1. Ac2Al9 (I4/mmm): r²SCAN, from the Fermi surface mean plasma energy ħω_p 3.91 eV
2. TiV2WO10 (Pc): r2SCAN shear modulus G 40 GPa, Young modulus 91 GPa